DFT results

According to r²SCAN+rVV10, a Nb atom (bonded to 5 Cl, and to 3 Ir of the surface) of intact adsorbed NbCl5 on clean Ir(111) (coverage 0.98 per nm²) has a length of the shortest niobium–chlorine bond of 2.34 Å, a longest Nb–Cl bond length of 2.59 Å, a distance from Nb to the nearest surface Ir atom of 2.48 Å, a maximum bond length r_max(Nb–Ir_surf) of 2.95 Å and a perpendicular height above the outermost heavy atom of the adsorbate-free substrate of 2.3 Å.